{"compound": "gaseous GeF4(NHMe2)", "system": "name: (dimethylamine)tetrafluorogermanium", "method": "ωB97X-D3(BJ)", "widest angle at germanium between Ge–F and Ge–N bonds [°]": 180}